{"formula": "V₄Mn₃Ir", "sg": "Pmmm, #47", "xc": "DFT (r2SCAN)", "site moments (Ir) [μB]": 0.24}
{"formula": "FeNi₄", "sg": "Immm, #71", "xc": "DFT (r2SCAN)", "site moments (Fe) [μB]": 3.03}
{"formula": "K₃NpF₆", "sg": "P2₁/c, #14", "xc": "r2SCAN+U", "site moments (Np) [μB]": 3.43}
{"formula": "Fe₃CoSi₄", "sg": "R3, #146", "xc": "DFT (r2SCAN)", "site moments (Fe) [μB]": 1.14, "site moments (Co) [μB]": 0.32}